| Compound | Space group | Case | Theory | Remark | Result |
|---|---|---|---|---|---|
| coincidence interface of Al3Sc(111) with Ru(0001) | - | 3:13 lattice match, 16.1° rotation, strains of 2.7% and 2.7% in Ru | RPBE | the same calculation in r2SCAN missed its lab check; an idealized interface | adhesion work 3.33 J/m2 |
| diamond (carbon) | - | interstitial vanadium diffusion, path: the lowest for long-range travel, charge 0 | DFT-r2SCAN | a rival form or path lies close; a doubtful electronic state; this method missed its lab check | energy barrier to migration with the cell volume changed hydrostatically by -1.5% 2.132 eV; energy barrier to migration with the cell volume changed hydrostatically by +1.5% 2.088 eV; lowest migration barrier over all orientations under -2% biaxial strain in the (001) plane 2.069 eV; lowest migration barrier over all orientations under +2% biaxial strain in the (001) plane 2.003 eV; diffusion barrier for the most favourable orientation under uniaxial [110] loading, strain -1% 2.198 eV; diffusion barrier for the most favourable orientation under uniaxial [110] loading, strain +1% 2.251 eV |
| reaction C2H2* → 2 CH* on N-terminated ε-TaN(10-11) | - | - | harmonic transition-state theory on rev-vdW-DF2 | this method missed its lab check on barriers; a much lower path may exist | log10 kf(200 °C) in s⁻¹ -10.7; log10 kf(300 °C) in s⁻¹ -6.5; log10 kf(400 °C) in s⁻¹ -3.5; log10 of the reverse rate constant in s⁻¹ at 300 °C, per site at unit coverages -10.8; log10 of the reaction probability per gas-surface collision at 300 °C 0.0 |
| aqueous Si(OH)F2-OSiH3 + HF reaction (Si–O cleavage, SiO2 cluster model) | - | 3 extra explicit H2O, [etchant] = 1 M, associative alternative to the lowest pathway found | ωB97M-V/SMD//B3LYP-D4 | this method missed its lab check | overall free-energy barrier ΔG‡ (25 °C, largest climb from the reactants or any earlier minimum) 35.2 kJ/mol |
| an isolated pair of neutral Br and Tc atoms | - | lowest electronic state found, head-on collision, by centre-of-mass energy | scalar-relativistic r2SCAN | not checked against measurements; r2SCAN's free Tc atom has a configuration that isn't the lowest in CCSD(T) | r_min at 1 eV 1.829 Å; r_min at 3 eV 1.756 Å; r_min at 10 eV 1.605 Å; r_min at 30 eV 1.396 Å; r_min at 100 eV 1.131 Å |
| surface reaction AlH(CH3)2Cl(ads) + TaCl4(ads) → Ta(CH3)Cl4(ads) + AlH(CH3)Cl(ads) on Al-terminated Al3Ta(110) | - | - | optB88-vdW//rev-vdW-DF2 | this method puts whole depositions too far uphill; the program warned about an electronic state | reaction energy relative to isolated adsorbed species, without coadsorbate interactions 0.59 eV |
| loss of fluorine from Al(CH3CH(CH2)CH3)3F* to form Al(CH3CH(CH2)CH3)3* and F* on aluminum-terminated Al3Ti(110) | - | - | harmonic transition-state theory on rev-vdW-DF2 | this method missed its lab check on barriers; only an estimate, as no saddle converged | log10 kf(200 °C) in s⁻¹ 4.9; log10 kf(300 °C) in s⁻¹ 6.4; log10 kf(400 °C) in s⁻¹ 7.5; log10 of the reverse rate constant in s⁻¹ at 300 °C, per site at unit coverages 11.3 |
| clean Cu(111) | - | Br atom (bonded to 3 Cu of the surface; one of 2 alike) of reacted Br2 (split into 2 × Br (on Cu)), surface coverage 1.14 nm⁻² | r2SCAN ΔSCF on r2SCAN+rVV10 geometries | other products may be lower | Br 3d5/2 BE (vs. EF, one-point calibration to experiment) 68.71 eV |
| anatase (titanium dioxide) | - | point defect Cu_Ti, charge +2, spin 5/2, about Cs symmetry, nucleus: O with 1 Cu at 1.96 Å and 2 Ti at 2.10 to 2.32 Å, 1.96 Å from the atom with the most spin | DFT-HSE06 | a lower, rearranged state exists | p-orbital spin population in the atom's PAW sphere 0.826 electrons |
| N on O's site in amorphous In-Ga-Zn oxide (In:Ga:Zn = 1:4:1) | - | at an O site originally bonded to Ga at 1.82 Å, Zn at 1.96 Å, In at 2.08 Å | DD-PBE0 | a learned potential made the glass; not checked against measurements, and a related check on crystals missed; one site in one model | reaction energy ΔE for V_O (charge 0) + ½N2 → filled site (charge -1) with EF at the conduction band minimum (negative if favourable) 0.16 eV; reaction energy ΔE for V_O (charge +2) + ½N2 → filled site (charge -1) with EF at the conduction band minimum (negative if favourable) -2.48 eV |
| alpha-Al2O3 | R-3c | S on O's site | r2SCAN with HSE06 band edges | such peaks were too low in GaN | free-to-bound emission peak (radiative electron capture, initial q = +1) 4.99 eV |
| In-Ga-Zn oxide (amorphous, 1:3:2 metal atomic ratio) | - | O atom (bonded to 1 In, 1 Ga and 2 Zn; 2.67 Å from the defect) at an O vacancy (charge 0; the missing O was bonded to 1 Ga and 3 Zn; nearest metals Zn at 1.4 Å, Ga at 1.6 Å, Zn at 2.0 Å, Zn at 2.0 Å and Ga at 3.1 Å) | LAK on r2SCAN geometries | such values missed their lab check; a learned potential made the glass; the sign means little, as η is near 1 | C_Q(¹⁷O) -3.09 MHz |